Calculated properties

With r²SCAN+rVV10, we obtain for monoclinic InTh5Te4(115) surface [#10] a work function of 2.93 eV. With DFT (r2SCAN), we obtain for tetragonal Mn4Pd9In3 [#139] a ρ of 9.94 g/cm³, a cohesive energy per atom of 4.09 eV per atom and a DOS at the Fermi level of 0.352 per eV per atom.